* Fe5Co (116) surface (P4/mmm): r²SCAN surface energy per unit area 2.74 J/m^2
* ordered In0.75Ga0.25P (I-42m), temperature: 300: HSE06 lattice contribution to the thermal conductivity at 300 K, maximum over all directions (Boltzmann transport, HSE06) 47.15 W/m-K, orientation-averaged phonon thermal conductivity at 300 K excluding phonon-isotope scattering (BTE with the HSE06 hybrid functional) 47.27 W/m-K, HSE06-BTE ratio of four-phonon to total scattering for heat-conducting modes at T = 300 K 21.2 %, phonon MFP at 50% of cumulative κL at 300 K from the HSE06 Boltzmann transport equation 529.1 nm, lattice thermal conductivity κa at 300 K (Boltzmann transport, HSE06 hybrid functional) 47.15 W/m-K, lattice thermal conductivity along the b axis at 300 K from the Boltzmann transport equation with HSE06 47.15 W/m-K
* Ti8C3N4 (R-3m): r²SCAN Ep,mid/Ep,max of the three principal plasma energies 0.95, fraction of incident solar radiation absorbed by a flat surface 46 %, daylight transmittance at a film thickness of 10 nm 33 %, −Re(ε)/Im(ε) at a wavelength of 633 nm 0.13, reflectance (633 nm) 53 %, variation of reflectance R with polarisation at 633 nm 0 points
* BaCo2(PO4)2 (P-3): r2SCAN+U incompressibility 78 GPa
* NdFeGe2 (P21/m): r²SCAN formation energy from the elements -0.52 eV/atom
* Zn2NiTa2O8 (C2/c): r2SCAN+U formation energy from the elements -2.45 eV/atom
* Sc7Ru2Te2 (010) surface (Imm2): r²SCAN electron work function 3.89 eV
* Zr7N8 (P-1): r²SCAN optical transmission window width above the lowest-energy plasmon 0.00 eV, width of the spectral range with hyperbolic behavior 0.00 eV, CIE 1976 a,b chroma 44, CIELAB L* 68, a* value 22, b* 38